First-principles data

When SrRu2Ge2B in P4/mmm is calculated with r2SCAN, the avg. Bader charge (Sr) is 1.37 e, the avg. Bader charge (Ru) is -0.32 e, the avg. Bader charge (Ge) is -0.23 e and the avg. Bader charge (B) is -0.26 e.
When Mg2NbVO6 in R3 is calculated with r²SCAN+U, the avg. Bader charge (Mg) is 1.76 e, the avg. Bader charge (Nb) is 2.86 e, the avg. Bader charge (V) is 1.98 e and the avg. Bader charge (O) is -1.39 e.
We ran r2SCAN on PbV4Se8 in C2/m and found that its avg. Bader charge (Pb) is 1.02 e, its avg. Bader charge (V) is 1.40 e and its avg. Bader charge (Se) is -0.83 e.
We ran r²SCAN+rVV10 on tetragonal CoSe and found that its avg. Bader charge (Co) is 0.47 e and its avg. Bader charge (Se) is -0.47 e.
We ran r²SCAN+rVV10 on Y2SnBi in Cmcm and found that its avg. Bader charge (Y) is 1.61 e, its avg. Bader charge (Sn) is -1.49 e and its avg. Bader charge (Bi) is -1.73 e.
When Ag3SbF12 in P-1 is calculated with r2SCAN, the avg. Bader charge (Ag) is 1.41 e, the avg. Bader charge (Sb) is 3.40 e and the avg. Bader charge (F) is -0.64 e.
We ran r2SCAN on Sc5Al4 in P63/mcm and found that its avg. Bader charge (Sc) is 1.29 e and its avg. Bader charge (Al) is -1.61 e.
When CoPt5P in P4/mmm is calculated with r2SCAN, the avg. Bader charge (Co) is 0.84 e, the avg. Bader charge (Pt) is -0.23 e and the avg. Bader charge (P) is 0.33 e.
We ran r2SCAN on Zr6ZnN in P-1 and found that its avg. Bader charge (Zr) is 0.58 e, its avg. Bader charge (Zn) is -1.51 e and its avg. Bader charge (N) is -1.95 e.
We ran r2SCAN on Mg2Pd5Au in Pbam and found that its avg. Bader charge (Mg) is 1.63 e, its avg. Bader charge (Pd) is -0.52 e and its avg. Bader charge (Au) is -0.66 e.
We ran r2SCAN on CeEuPt2Ge4 in Amm2 and found that its avg. Bader charge (Ce) is 1.58 e, its avg. Bader charge (Eu) is 1.41 e, its avg. Bader charge (Pt) is -1.27 e and its avg. Bader charge (Ge) is -0.11 e.
We ran r²SCAN+rVV10 on C10H13BiI2O2 in C2/c and found that its avg. Bader charge (H) is 0.06 e, its avg. Bader charge (C) is 0.12 e, its avg. Bader charge (Bi) is 1.43 e, its avg. Bader charge (O) is -1.13 e and its avg. Bader charge (I) is -0.55 e.